Pb4ScTa3O13 (R3m) was studied in r2SCAN meta-GGA, where its hole effective mass in the ab plane equals 3.9 m₀ and its effective hole mass along the crystallographic c axis equals 6.8 m₀.

Mg14CrZn (Amm2) was studied in r2SCAN meta-GGA, where its average QTAIM charge of Cr equals -3.27 e and its average QTAIM charge of Zn equals -2.07 e.

ZnPt2O6 (P-31m) was studied in r2SCAN meta-GGA, where its real permittivity ε′ at 633 nm equals 4.5 and its imaginary part of the dielectric constant at a wavelength of 633 nm equals 2.4.

C24H16Cl4I2N4O4Ru2 (P-1) was studied in r²SCAN+rVV10 shifted to the HSE06 gap, where its absorption threshold for vertical transitions at α = 1 μm⁻¹ equals 3.21 eV, its calculated absorption onset energy minus bandgap equals 0.04 eV, its absorption threshold for vertical transitions at α = 10 μm⁻¹ equals 3.35 eV, its direct absorption coefficient at 589 nm equals 0.00 per μm and its ideal solar conversion efficiency of a 0.5 micron thick PV cell without phonon-assisted absorption equals 2.6 %.

CrNiPd4 (C2/m) was studied in r2SCAN meta-GGA, where its Cr 3d orbital occupancy per atom equals 4.8, its Cr 3d-band center vs. EF (occupied states) equals -1.90 eV, its Ni 3d orbital occupancy per atom equals 8.7, its Ni 3d-band center vs. EF (occupied states) equals -1.87 eV, its Pd 4d orbital occupancy per atom equals 9.3 and its Pd 4d-band center vs. EF (occupied states) equals -2.91 eV.

Within r2SCAN meta-GGA, BaMg6In6 (Immm) is found to have an abs. cross section per particle volume (small sphere in water, 400–700 nm) of 9.5 μm²/μm³ and an abs. cross section per particle volume (small sphere in water, 700–1350 nm) of 3.0 μm²/μm³.

YAgSn2Se4 (P2/m) was studied in r²SCAN+rVV10, where its stiffness coefficient c11 equals 87.6 GPa, its stiffness coefficient c12 equals 38.4 GPa, its stiffness coefficient c13 equals 53.9 GPa, its stiffness coefficient c22 equals 97.2 GPa, its stiffness coefficient c23 equals 48.6 GPa and its stiffness coefficient c33 equals 96.0 GPa.

Within r2SCAN meta-GGA, YGaGe (Cc) is found to have a principal component of the electric field gradient at the germanium site of -4.72 ×10²¹ V/m², an EFG asymmetry (Ge) of 0.65, a Ge NQCC (absolute value) of 22.4 MHz and a highest pure quadrupole resonance frequency of germanium of 3.60 MHz.

LaRh2Bi2 (P21/m) was studied in r2SCAN meta-GGA (remark: elastically unstable), where its density ρ equals 10.7 g/cm^3.

Within HSE06 hybrid DFT, Cs3Rb2(O2)4 (C2/m) is found to have a calculated band-gap energy of 0.00 eV.

Within r2SCAN meta-GGA, Nb2CoIr5 (Amm2) is found to have a Nb-4d N(EF) per eV per Nb atom of 0.23, a Co-3d N(EF) per eV per Co atom of 0.43 and an Ir-5d N(EF) per eV per Ir atom of 0.36.

Within r²SCAN+U+rVV10, C12H18Mn3N4O18 (P-1) is found to have a C 2p orbital occupancy per atom of 2.0, a C 2p-band center vs. VBM (occupied states) of -6.44 eV, an O 2p orbital occupancy per atom of 4.9 and an O 2p-band center vs. VBM (occupied states) of -4.92 eV.

Within r2SCAN meta-GGA, CmBO3 (Pnma) is found to have an O 2p orbital occupancy per atom of 4.8 and an O 2p-band center vs. VBM (occupied states) of -3.64 eV.

Within r2SCAN meta-GGA, Pd8AuAs2 (C2/m) is found to have a distance between the nearest palladium and arsenic atoms of 2.40 Å and a distance between the nearest palladium and gold atoms of 2.70 Å.

Ba2SrCaO4 (P2/m) was studied in r2SCAN meta-GGA, where its E_hull equals 72 meV/atom, its crystal binding energy relative to isolated atoms equals 5.27 eV per atom and its density ρ equals 5.30 g/cm^3.

PrHo3S6 (P21/m) was studied in r2SCAN meta-GGA, where its hole eff. mass (3° from [10−1]) equals 0.35 m₀, its mh* along b equals 1.4 m₀ and its hole eff. mass (5° from [101]) equals 2.0 m₀.

Li4Y3PuSe8 (R-3m) was studied in r²SCAN shifted to the HSE06 gap, where its calculated absorption onset energy minus bandgap equals 0.22 eV, its absorption threshold for vertical transitions at α = 10 μm⁻¹ equals 3.62 eV, its direct absorption coefficient at 589 nm equals 0.00 per μm and its ideal solar conversion efficiency of a 0.5 micron thick PV cell without phonon-assisted absorption equals 13.9 %.

Within r2SCAN meta-GGA, spinel CuFeRh4S8 (F-43m) is found to have a ratio of bulk modulus to shear modulus of 2.34, a compressional wave velocity of 5.73 km/s, a transverse speed of sound of 2.99 km/s, a vm of 3.35 km/s, a T_Debye of 387 K and a theoretical minimum κL of 0.98 W m⁻¹ K⁻¹.

Within r2SCAN meta-GGA, LaPt2CuZn (I-4m2) is found to have a stiffness coefficient c11 of 152 GPa, a stiffness coefficient c12 of 87.5 GPa, a stiffness coefficient c13 of 117 GPa, a stiffness coefficient c33 of 167 GPa, a stiffness coefficient c44 of 23.7 GPa and a stiffness coefficient c66 of 21.8 GPa.

MnNi7As2 (I4/mmm) was studied in r2SCAN meta-GGA, where its worst-axis ρ0λ equals 23.6 ×10⁻¹⁶ Ω m².

MnSnTe2 (R-3m) was studied in r²SCAN+rVV10, where its Fermi-level density of states g(EF) in the presence of SOC equals 0.05 per eV per atom.

CmF3 (P63/mmc) was studied in r2SCAN meta-GGA, where its VBM offset between the two spin channels equals 1.89 eV and its opposite-spin conduction band edge above the CBM equals 1.26 eV.

Within r²SCAN shifted to the HSE06 gap, Cs2NaFeH6 (P-3m1) is found to have a static refractive index n(0) of 1.66, a high-frequency relative permittivity of 2.74, a refractive index n (λ = 589 nm) of 1.69, a long-wavelength Δn of 0.019, a Δn at 589 nm of 0.020 and a reciprocal dispersive power of 31.

LaScMg2Ag4 (R-3m) was studied in r2SCAN meta-GGA, where its La 5d orbital occupancy per atom equals 2.6, its La 5d-band center vs. EF (occupied states) equals -1.67 eV, its La 4f orbital occupancy per atom equals 0.1, its La 4f-band center vs. EF (occupied states) equals -1.96 eV, its Sc 3d orbital occupancy per atom equals 2.0 and its Sc 3d-band center vs. EF (occupied states) equals -1.73 eV.